We ran r2SCAN on MgHgSi2P4 in I-4 and found that its electron-phonon coupling strength calculated with r2SCAN at a hole concentration of 0.1 per atom is 0.58, its ω_log (r2SCAN, 0.1 holes/atom) is 17.2 meV, its anisotropic Tc at a doping of 0.1 holes per atom (r2SCAN) is 4.1 K and its superconducting critical temperature Tc at a hole concentration of 0.1 per atom in r2SCAN is 3.5 K.